* substitutional nitrogen (N_O) near the interface in an amorphous Al2O3-on-In3GaZn2O8 stack, both layers amorphous, 3-coordinated site (all Al) in amorphous Al2O3, 0.2 Å away from interface 1: TASK (remark: one site in one model; the same calculation in HSE06 missed its lab check) (+1/-1) charge transition level above the VBM of amorphous In3GaZn2O8 0.53 eV
* substitutional gallium (Ga_Hf) near the interface in an amorphous HfO2-on-In3GaZn2O8 stack, both layers amorphous, 7-coordinated site (all O) in amorphous HfO2, 2.0 Å away from interface 2: TASK (remark: one site in one model; one charge is only metastable; the same calculation in HSE06 missed its lab check) (0/-1) charge transition level above the VBM of amorphous In3GaZn2O8 -0.11 eV